1. Cd1 Pb1 Se2 (101̄0) surface (P6₃mc, no. 186), t_film = 3.7 Å: rev-vdW-DF2 (remark: doubtful: it includes the strain energy of another functional's geometry) surface energy per unit area 0.35 J m⁻²
2. Ga2 V1 Zn1 (100) surface (I4̄m2, no. 119), t_film = 9.1 Å: PBEsol surface energy per unit area 1.95 J m⁻²
3. Pd1 Pt5 (110) surface (P4/mmm, no. 123), t_film = 5.9 Å: EAM (force field) surface energy per unit area 2.11 J m⁻²
4. B1 Br1 Cl4 La4 (100) surface (C2/m, no. 12), t_film = 8.6 Å: PBEsol+D3(BJ) (remark: doubtful: it includes the strain energy of another functional's geometry) surface energy per unit area 0.28 J m⁻²
5. Ir2 Rh1 (0001) surface (P3̄m1, no. 164), t_film = 19.8 Å: r2SCAN surface energy per unit area 2.47 J m⁻²
6. Ca1 Pt1 Zn3 (110) surface (Cmcm, no. 63), t_film = 20.5 Å: PET-OMAD-S (machine-learned potential) surface energy per unit area 0.95 J m⁻²
7. Ge1 Ir1 Mg1 (101̄0) surface (P6̄2m, no. 189), t_film = 22.8 Å: MS0 (remark: doubtful: it includes the strain energy of another functional's geometry) surface energy per unit area 1.82 J m⁻²
8. GaAlNP (Pmc21), (110) surface, 6.1 Å film: r2SCAN+D3(BJ)-ATM surface energy per unit area 0.89 J m⁻²
9. Fe5 Si1 (112̄0) surface (P3̄m1, no. 164), t_film = 7.9 Å: HSE12s (remark: doubtful: it includes the strain energy of another functional's geometry) surface energy per unit area 1.68 J m⁻²
10. K2CdSnS4 (I-42m), (001) surface, 10.1 Å film: HSE06 surface energy per unit area 0.79 J m⁻²
11. Al2 As1 In2 P3 (112̄0) surface (P3m1, no. 156), t_film = 8.1 Å: HSE06 surface energy per unit area 0.65 J m⁻²
12. Mg3S2Se (Immm), (100) surface, 7.4 Å film: MS-PBEl surface energy per unit area 0.75 J m⁻²
13. Ni9 W4 (101̄1) surface (R3̄m, no. 166), t_film = 11.8 Å: HSE06 (remark: doubtful: it includes the strain energy of another functional's geometry) surface energy per unit area 2.59 J m⁻²
14. C1 N4 V1 Zr4 (110) surface (I4mm, no. 107), t_film = 4.5 Å: HSE06 (remark: doubtful: it includes the strain energy of another functional's geometry) surface energy per unit area 1.59 J m⁻²
15. Au1 Bi1 Sr1 (110) surface (F4̄3m, no. 216), t_film = 7.5 Å: PBEsol surface energy per unit area 0.64 J m⁻²
16. RhCuSe4 (P2/m), (100) surface, 4.8 Å film: PET-OMat-S (machine-learned potential) surface energy per unit area 0.38 J m⁻²